DFT results

an interstitial O2 molecule in amorphous In-Ga-Zn oxide (In:Ga:Zn = 3:1:2)
functional: HSE06 (relaxed in HSE06)
remark: a learned potential made the glass; not checked against measurements, and a related check on crystals missed
σ[ε(0/-2)] across void-adjacent sites: 0.35 eV
σ[ε(0/-1)] across void-adjacent sites: 0.50 eV
σ[ε(-1/-2)] across void-adjacent sites: 0.40 eV

molecular O$_2$ at an interstitial site in a-InGaZnO$_4$
functional: HSE06 (relaxed in HSE06)
remark: a learned potential made the glass; not checked against measurements, and a related check on crystals missed
σ[ε(0/-2)] across void-adjacent sites: 0.17 eV
σ[ε(0/-1)] across void-adjacent sites: 0.38 eV